Simulation summary

Q: What does r2SCAN meta-GGA give for the Σ9 (221)[1-10] symmetric tilt grain boundary in rock-salt MgO?
A: The minimum Mg-Mg separation is 2.77 Å, the shortest Mg-O distance is 1.93 Å and the minimum O-O separation is 2.79 Å.